Calculated properties

| formula | case | method | remark | work function of the adsorbate-covered surface [eV] |
|---|---|---|---|---|
| bare Ru(0001) | reacted XeF2 (split into Xe (on Ru) and 2 × F (on Ru)), coverage 0.99 per nm² | r2SCAN on r2SCAN+rVV10 geometries | other products may be lower | 4.76 |
| clean RuAl(110) | intact adsorbed SiH2(NMe2)2, surface concentration Γ = 1.00 nm⁻² | r2SCAN on r2SCAN+rVV10 geometries | at best metastable, as a reacted form is lower | 3.96 |
| clean TiN(100) | intact adsorbed benzotriazole, surface concentration Γ = 0.86 nm⁻² | r2SCAN on r2SCAN+rVV10 geometries | - | 2.50 |
| bare NiAl(110) | reacted XeF2 (split into Xe (with no bond to the surface) and 2 × F (on Al)), coverage 1.08 per nm² | r2SCAN on r2SCAN+rVV10 geometries | other products may be lower | 4.84 |